First-principles data

When mobile electrons in Bi2La2O12Ti3 (Fmm2, no. 42) is calculated with r2SCAN + spin-orbit coupling, the Seebeck coefficient S at T = 600 K and doping concentration 1e+18 cm⁻³ is -524 uV/K, the Seebeck coefficient S at T = 600 K and doping concentration 1e+19 cm⁻³ is -326 uV/K, the Seebeck coefficient S at T = 600 K and doping concentration 1e+20 cm⁻³ is -136 uV/K and the Seebeck coefficient S at T = 600 K and doping concentration 1e+21 cm⁻³ is -63 uV/K.